Computed values

When the reaction AlH3* + ScCl3* → AlH3Cl* + ScCl2* on Al/Sc-terminated Al3Sc(111) is calculated with optB88-vdW//rev-vdW-DF2 (remark: the same calculation in rev-vdW-DF2 missed its lab check; the saddle is only one stage's, and another may be higher; DFT didn't follow the whole path; the top lies below the separated reactants or products), the activation barrier with respect to the separately adsorbed reactants is 0.64 eV.
When the gas-phase dissociative ionization e⁻ + HfCpMe → HfCp + CH3⁺ + 2 e⁻ is calculated with r2SCAN-D4//ωB97X-D3(BJ) (remark: not checked against measurements), the thermochemical threshold E$_{th}$(0 K) is 13.15 eV.
When the aqueous cleavage of the Si-N bond of Si(NH2)3-NHBH2 (a cluster model of SiBN) by HF (3 further explicit waters, etchant at 1 mol/L, associative path) is calculated with ωB97M-V/SMD//B3LYP-D4 (remark: this method missed its lab check), the relative electronic energy of the pre-reactive complex (separated reactants set to zero) is -56.1 kJ/mol, the electronic energy of the first saddle point (Si–F bond formation) measured from the separated reactants is -46.5 kJ/mol, the electronic energy of the first intermediate (adduct) relative to the separated reactants is -114.2 kJ/mol, the electronic energy of the second transition state relative to the separated reactants (Si-O forms and 2 H transfers) is -40.8 kJ/mol, the ΔE$_{el}$(separated reactants → adduct IM2) is -140.6 kJ/mol and the electronic energy of the third transition state relative to the separated reactants (Si-N breaks and 2 H transfers) is -34.2 kJ/mol.
When Fe on Al's site in alpha-Al2O3 in R-3c (in its lowest form at each charge) is calculated with r2SCAN meta-GGA (remark: the supercell may bias an open shell's anisotropy; not checked against measurements), the P$_{min}$ (q = 0), lowest principal value of the elastic dipole tensor P$_{ij}$ (P > 0 for expansion) is 6.0 eV, the intermediate eigenvalue of the elastic dipole tensor in charge state 0 (positive for lattice expansion) is 7.2 eV and the maximum eigenvalue of the elastic dipole tensor P$_{ij}$ for q = 0 (positive = expansive) is 7.2 eV.
When the reaction SiH$_{2}$FI(g) + e⁻ → SiH$_{2}$I⁺(g) + F⁻(g) + e⁻ is calculated with CCSD(T)//ωB97X-D3(BJ) (remark: not checked against measurements), the thermochemical threshold E$_{th}$(0 K) is 10.69 eV.
We ran LAK on r2SCAN geometries on a Zn atom (bonded to 4 O; 3.87 Å from the defect) at interstitial H (charge -1; as a hydroxyl; nearest metals Zn at 2.4 Å, In at 2.6 Å, In at 3.0 Å, Ga at 3.2 Å and Ga at 3.2 Å) in InGaZnO$_{4}$ in a low-density amorphous state at 5.24 g/cm³ (remark: such values missed their lab check; a learned potential made the glass; metals trap two of the electrons, and in HSE06 such forms are almost never as stable as charge +1; includes a lasting rearrangement of the glass; the sign means little, as η is near 1) and found that its C_Q (e²qQ/h) of ⁶⁷Zn is 25.6 MHz.
We ran r2SCAN+rVV10 on rev-vdW-DF2 geometries on one aluminum atom on an unsupported 1H-TaS$_{2}$ monolayer with a pair of sulfur vacancies stacked directly above one another in the two faces (remark: not checked against measurements; noisy, as this method makes the sheet falsely magnetic) and found that its through-sheet diffusion barrier from where the atom lands is 2.15 eV.
We ran ωB97M-V/SMD//B3LYP-D4 with 12 explicit outer waters on [Ru(C$_{2}$H$_{3}$N$_{3}$)(H$_{2}$O)$_{5}$]3+ in water (octahedral, doublet, ligand bound by 1 ring N, protonated at ring N; ligand, in any protonation state: 1,2,3-triazole) and found that its total intrinsic atomic orbital (IAO) charge on the outer waters is 0.89 e.
When an O atom (neighbours Zn at 1.93 Å (which has 3 O), In at 2.07 Å (4 O), In at 2.10 Å (6 O); 2.83 Å from the defect) at an O vacancy holding one H (charge -1; as H on metal; the missing O was bonded to 3 In and 1 Zn; nearest metals In at 1.9 Å, Zn at 2.3 Å, In at 2.3 Å, In at 2.5 Å and In at 3.7 Å) in amorphous In-Ga-Zn oxide (In:Ga:Zn = 5:1:3) is calculated with HSE06 on r2SCAN geometries (remark: such values missed their lab check; a learned potential made the glass; it may ionize in a larger cell; metals trap two of the electrons, and in HSE06 such forms are almost never as stable as charge +1; the sign means little, as η is near 1), the ¹⁷O QCC (C_Q) is -3.84 MHz and the electric field gradient asymmetry parameter is 0.89.
When a surface In atom (bonded to 3 P, and to N of the adsorbate; 0.1 Å below the adsorbate-free surface's top heavy atom; one of 2 alike) beside the adsorbed product of the step Hf(NMe2)4 → Hf(NMe2)3* + NMe2* on bare InP(110) (coverage 0.68 per nm²) is calculated with PBEsol ΔSCF on r2SCAN+rVV10 geometries (remark: its lab check passed, but had no case like this; the product may have lower forms), the In 3d5/2 core-level shift with respect to the substrate line is -0.25 eV.
We ran transition-state theory on r2SCAN+rVV10 on one NH3 molecule in amorphous Si$_{28}$B$_{24}$N$_{54}$C$_{8}$H$_{10}$ cell representing SiBCN with 8 at.% H (one cell's bottleneck, ring composition 3 Si, 4 B, 1 C, 6 N, center 1.67 Å from the nearest unperturbed host atom, shortest guest–host distance 1.84 Å (H–N)) (remark: not checked against measurements; the glass is a bond-switching model; for the intact gas, which may also react with the glass; a lower path may be missing; uncertain by an order of magnitude or more; a real film may be far more permeable) and found that its decadic logarithm of the gas permeability coefficient in mol·m⁻¹·s⁻¹·Pa⁻¹ for that cell at infinite dilution and 200 °C is -34.2 and its decadic logarithm of the gas permeability coefficient in mol·m⁻¹·s⁻¹·Pa⁻¹ for that cell at infinite dilution and 400 °C is -28.8.
When the gas-phase dissociative ionization e⁻ + HfCl2(NEt2) → HfCl(NEt2) + Cl⁺ + 2 e⁻ is calculated with B2GP-PLYP-D3(BJ)//ωB97X-D3(BJ) (remark: not checked against measurements; the spin-orbit correction may lower a closed shell slightly too much), the thermochemical threshold E$_{th}$(0 K) is 18.08 eV.
We ran HSE06 on r2SCAN geometries on an O atom (bonded to 2 In and 1 Ga; 2.79 Å from the defect) at an O vacancy (charge 0; the missing O was bonded to 2 In and 1 Ga; nearest metals In at 1.6 Å, In at 1.8 Å, Ga at 2.8 Å, In at 3.2 Å and In at 3.9 Å) in amorphous In-Ga-Zn-O (In:Ga:Zn = 4:1:1) (remark: such values missed their lab check; a learned potential made the glass; includes a lasting rearrangement of the glass) and found that its ¹⁷O QCC (C_Q) is -4.39 MHz.
When Al-doped ferroelectric orthorhombic HfO$_{2}$ (Pca2_1) with 12.5% of the cations substituted, the dopants clustered on neighboring sites and charge-compensating vacancies on 3.12% of the O sites (zero stress, Hf$_{28}$Al$_{4}$O$_{62}$ supercell, lowest-energy unconstrained polarization switching path found for 32 formula units) is calculated with HSE06 on r2SCAN+rVV10 geometries, the calculated VBM–CBM gap (at the transition state) is 5.06 eV.
When an α-In$_{2}$Se$_{3}$-structured In$_{2}$S$_{3}$ single layer (ε$_{xx}$ = ε$_{yy}$ = -2%, uniform P → −P switching in a fixed cell) is calculated with DFT-LDA (remark: not checked against measurements), the switching barrier is 14.89 meV per 5-atom cell.
We ran DFT-LDA on a rutile TiO$_{2}$ supercell (8 formula units) containing 1 oxygen vacancy and 1 Mg substituting for Ti (coherent epitaxial (110) film on RuO$_{2}$, most stable of the arrangements tested, P1 structure) (remark: not checked against measurements; for one orientation of the dopants) and found that its deformation energy vs. the unstressed lattice is 60.4 meV per formula unit, its mean of the two in-plane principal stresses (tension taken as positive) is 1.0 GPa, its imposed in-plane lattice strain via the basal cell edge (+ = tensile) is -2.95 % and its c-parameter misfit strain imposed on the film plane (+ tensile, − compressive) is 4.24 %.
When single Ru atom on freestanding 1H-phase MoSe$_{2}$ monolayer with both Se atoms removed from each of two neighbouring columns is calculated with rev-vdW-DF2 on r2SCAN+rVV10 geometries (remark: not checked against measurements; a trap on the path costs more to leave; leaving the opening costs more), the through-sheet diffusion barrier from where the atom lands is 0.40 eV.
When the reaction CN* → C* + N* on Si-terminated IrSi(011) (axes b < a < c) is calculated with rev-vdW-DF2 (remark: not checked against measurements), the ΔE of reaction with adsorbates at infinite separation is 2.08 eV.
We ran DFT-LDA on the polar o-phase of Hf$_{0.5}$Zr$_{0.5}$O$_{2}$ (Pca2₁) (+2% biaxially strained (001) film, disorder represented by a single Hf$_{16}$Zr$_{16}$O$_{64}$ SQS, concerted polarization flip, polar and spacer layers exchanging roles) (remark: the same calculation in r2SCAN+rVV10 missed its lab check; real films switch at far lower fields) and found that its E$_{c}$ (intrinsic, max. path slope, forward) is 37.1 MV/cm and its homogeneous-switching coercive field from the path's steepest slope, backward is 34.2 MV/cm.
When Zn(C2H5)(dmap) adsorbed on Cu(111) (dmap: 1-dimethylamino-2-propoxide) is calculated with detailed balance with unit sticking on r2SCAN+rVV10//rev-vdW-DF2 (remark: the same calculation in rev-vdW-DF2 missed its lab check on binding energies), the log10 of the desorption rate constant in s⁻¹ at 200 °C is -2.7, the log10 of the desorption rate constant in s⁻¹ at 300 °C is 0.9 and the log10 of the desorption rate constant in s⁻¹ at 400 °C is 3.3.
When C$_{6}$H$_{6}$ on tetragonal MoSi$_{2}$(112) with Si termination is calculated with rev-vdW-DF2, the change in zero-point energy upon adsorption is 0 eV, the q$_{ads}$ (Bader) is -1.01 e, the ΔΦ$_{ads}$ at an area of 1.24 nm² per adsorbate is -0.29 eV and the harmonic ν$_{max}$ of the adsorbate is 3082 cm-1.
When gaseous SiCl3(dmae)⁻ (doublet, anion of: trichloro(2-dimethylaminoethoxy)silane) is calculated with ωB97X-D3(BJ), the E$_{ZPE}$ is 4.082 eV.
We ran ωB97M-V/C-PCM//B3LYP-D4 on the aqueous cleavage of the Si-H bond of Si(SiH3)3-H (a cluster model of silicon) by F⁻ with NH4⁺ (reactants plus 3 explicit H2O, preformed etchant complex conc. 1 M, associative mechanism) (remark: this method missed its lab check) and found that its Gibbs free energy barrier at 25 °C (largest rise from the reactants or any preceding minimum) is 104.6 kJ/mol and its per-bond log10 TST rate (rate in s⁻¹) for 1 M preassociated etchant at T = 25 °C is -5.5.
When CH$_{3}$NCCH adsorbed on the Al/Co termination of CoAl(110) is calculated with rev-vdW-DF2, the nearest-neighbour C_ads–Co_surf distance is 1.90 Å, the nearest-neighbour C_ads–Al_surf distance is 2.11 Å, the nearest-neighbour N_ads–Al_surf distance is 2.00 Å, the nearest-neighbour N_ads–Co_surf distance is 2.05 Å, the d(C–H) in the adsorbate is 1.10 Å and the d(C–C) in the adsorbate is 1.40 Å.